{"formula": "ordered BeSnAs1.5P0.5", "sg": "C2", "case": "element: Sn", "xc": "r2SCAN", "range of ¹¹⁹Sn Mössbauer isomer shifts across sites [mm/s]": 0.00, "¹¹⁹Sn quadrupole splitting [mm/s]": 0.13}